Simulation summary

orthorhombic AuSn₂ (No. 58) by hybrid DFT (HSE06) (remark: without LO-TO splitting) → maximum zone-center phonon frequency (no LO-TO splitting) 169 cm⁻¹
rhombohedral BeZn₄S₄Se (No. 160) by DFT (PBEsol) → B0 78 GPa
A15 wolfram, ε_biax = -1.5% in the (001) plane by AM05 → DOS within ~0.2 eV of EF 0.308 states/eV per atom, E(ε) − E(0) 16.98 meV per atom, avg. in-plane stress (+ = tension) -11.79 GPa
monoclinic ordered Ni₅Sn₀.₅Ge₀.₅ (No. 12) by DFT (r2SCAN) → volume per atom 11.4 Å³/atom
monoclinic BaCO3 (P21/m) by DD-r²SCANH → calculated minimum direct energy gap 8.514 eV
Ti2Ir (I4/mcm) by hybrid DFT (HSE06) → volume per atom 16.9 Å³/atom
trigonal LaYGa₂Ge₂ (No. 164) by hybrid DFT (HSE06) → calculated bandgap 0.00 eV
orthorhombic ditantalum pentoxide (Ta₂O₅) (No. 59), +3% uniaxial deformation along [010], cell otherwise fixed by GW (G0W0@r²SCAN) → calculated bandgap 3.59 eV [experiment: unstrained Ta2O5 (phase not stated): band gap = 4.1 eV (approximate value)]
triclinic Se₅S₃ (No. 1) by rSCAN → calculated bandgap 1.73 eV
rhombohedral Si₅CGe₄ (No. 160), -3% uniaxial strain parallel to [0001] by hybrid DFT (HSE06) → DOS within ~0.2 eV of EF 0.034 states/eV per atom, E(ε) − E(0) 11.59 meV per atom, uniaxial stress σ (positive in tension) -6.480 GPa
SrPdH6 (R-3m) by DFT (r2SCAN) → calculated minimum direct energy gap 2.938 eV
trigonal Cu₂In₂Sb (No. 164) by MACE-MPA-0 (machine-learned potential) → B0 54 GPa
orthorhombic WGe₃O₈ (No. 71) by PET-OMAD-S (machine-learned potential) → elastic Debye temperature θD 616.2 K
CaPd2PGe (I4mm) by MACE-MPA-0 (machine-learned potential) → volume per atom 18.0 Å³/atom
hexagonal ordered Si₀.₅Ge₀.₅ (No. 187) by hybrid DFT (HSE06) (remark: doubtful: it includes the strain energy of another functional's geometry) → ΔHf 0.03 eV/atom
tetragonal Ti₃Ru₂Ga (No. 123) by MACE-MPA-0 (machine-learned potential) → B0 156 GPa
rhombohedral BaPdZn₂ (No. 166), ε_biax = +2.4% in the (0001) plane by PET-OMAD-S (machine-learned potential) → E(ε) − E(0) 12.53 meV per atom, avg. in-plane stress (+ = tension) 3.351 GPa
Pt2Pd2Cd (Immm) by r²SCAN-L → DOS within ~0.2 eV of EF 1.063 states/eV per atom
1T-platinum ditelluride, -1% uniaxial strain parallel to [112̄0] by HSE12+SOC → DOS within ~0.2 eV of EF 0.288 states/eV per atom, mean Fermi speed 4.808 10⁵ m/s, E(ε) − E(0) 0.750 meV per atom, uniaxial stress σ (positive in tension) -1.047 GPa
monoclinic SrTiP₂O₈ (No. 12), using the SrHfP₂O₈ cell parameters by HISS → calculated bandgap 4.96 eV [experiment: unstrained SrTiP2O8 (phase not stated): optical gap = 3.6 eV (UV absorption edge, UV-Vis absorption)]
orthorhombic Ca₃SeSi₂C (No. 65) by TPSS → DOS within ~0.4 eV of EF 0.236 states/eV per atom
rhombohedral In₂Te (No. 166), P = 6 GPa by DFT (PBEsol) → DOS within ~0.2 eV of EF 0.333 states/eV per atom
CaB2HfO6 (R-3c), -3.6% biaxial strain in the (0001) plane, other dimensions held by DFT (PBEsol) (remark: without LO-TO splitting) → maximum zone-center phonon frequency (no LO-TO splitting) 1301 cm⁻¹
tetragonal Ca₂SrHf₂O₇ (No. 139) by DFT (r2SCAN) → min. optical phonon freq. at Γ (imag. as negative) -108.2 cm⁻¹, mean electronic dielectric constant ε∞ 3.909, direction-averaged n(0) 1.977, linear birefringence (e-ray index minus o-ray index) 0.029
orthorhombic Ga₂AlAs₃ (No. 22) by hybrid DFT (HSE06) → volume per atom 18.6 Å³/atom
AuIn2SnBi (P3m1) by hybrid DFT (HSE06) → min. optical phonon freq. at Γ (imag. as negative) 42.90 cm⁻¹
trigonal CaMg₂S₃ (No. 164) by DFT (PBEsol) → direction-averaged n(0) 2.339, linear birefringence (e-ray index minus o-ray index) 0.009
Ga4Se3S (P63mc), +2.4% biaxial strain in the (0001) plane by rVV10 → E(ε) − E(0) 8.743 meV per atom, avg. in-plane stress (+ = tension) 2.227 GPa
orthorhombic Ta₃W₂Ru (No. 35) by hybrid DFT (HSE06) → calculated bandgap 0.00 eV
cubic LiZrRhSi (No. 216) by PET-MAD-S 1.6 (machine-learned potential) → B0 136 GPa
tetragonal Ir₄PdAuZn₆ (No. 139), +2% uniaxial strain parallel to [001] by DFT (PBEsol) → min. optical phonon freq. at Γ (imag. as negative) 62.19 cm⁻¹
cubic MgLaYAl (No. 216) by DFT (PBEsol) → ΔHf -0.27 eV/atom